Crystal, Space group, System, Method, Bulk modulus [GPa]
Ba4PbO5, I4/m, -, MACE-MPA-0 (machine-learned potential), 69
ScRe5, #12, -, MACE-MPA-0 (machine-learned potential), 325
Hf3Mn4Al, #166, -, PBEsol, 164
BaSrMgH6, #156, -, HSE06, 42
Cd5OSe4, #119, -, r2SCAN, 59
Au4Co3IrTe8, #166, -, PBEsol, 78
Li2BaGeO4, I-42m, -, rigid-ion Morse (force field), 76
Zn3Hg5Se4Te4, #156, "Cm site ordering, fraction of unlike pairs = 50%", Stillinger-Weber (force field), 53
Sn2GeTeSe3, #1, "P1 site ordering, fraction of unlike pairs = 46%", PET-OMat-S (machine-learned potential), 27
V6O, #162, -, PET-OMat-S (machine-learned potential), 82
Ca2SbH, P4/nmm, -, HSE06, 44
SrPt2GaAl, #119, -, MACE-MPA-0 (machine-learned potential), 81